| Compound | Space group | Theory | Remark | B/G | Speed of longitudinal sound waves [km s⁻¹] | Transverse sound velocity [km s⁻¹] | Average sound speed v_avg [km s⁻¹] | Characteristic Debye temperature Θ [K] | Amorphous limit of the lattice thermal conductivity [W/m·K] |
|---|---|---|---|---|---|---|---|---|---|
| BaGeS2 | #26 | r²SCAN+rVV10 | - | 1.75 | 4.24 | 2.42 | 2.69 | 270 | 0.58 |
| PtNiZr2 | #11 | DFT (r2SCAN) | metallic, and in good metals electrons carry most of the heat | 3.42 | 4.73 | 2.17 | 2.44 | 278 | 0.74 |